Compound; System; Theory; Remark; Isotropic HFCC (33S) of the atom with the largest spin population, charge state +5 [MHz]
an O vacancy with added S near the interface of amorphous HfO2 on amorphous SiO2; 1.2 Å into the amorphous HfO2 from interface 1; hybrid DFT (HSE06); "one site in one model; the defect moves or rebonds away from this site; this method missed its lab check"; 47.6